DFT results

[r2SCAN+rVV10] Q³ α-cristobalite SiO2(101) surface (4.9 SiOH nm⁻²), loss peak (mostly the O-H stretch of weakly hydrogen-bonded OH bonded to Si) in the infrared difference spectrum (after less before, reacting groups only, field normal to the surface, 20 cm-1 line width) of the step O-HfCl3* + HCOOH → O-HfCl2(O2CH)* + HCl (earlier: HfCl4 binds at O-H and loses Cl as HCl), in-plane cell area of 1.6 nm² (remark: such values missed their lab check in r2SCAN+rVV10; the product may have lower forms): ω_harm = 3777 cm-1